Calculated properties

Compound, Symmetry, Case, Method, Result
Sr2ZrTiO6, I4/m, "(1 0 0) face, 8.4 Å film", GGA-PBEsol, mean distance to the nearest neighbour 2.040 Å; distance between the film's outermost nuclei 7.623 Å; shortest distance between two atoms 1.760 Å
PbSnO2, P4/nmm, "nanosheet, 2 layers", PBE+D3(BJ), mean distance to the nearest neighbour 2.275 Å; height between the outermost atoms 7.234 Å; mean spacing of the layers 4.798 Å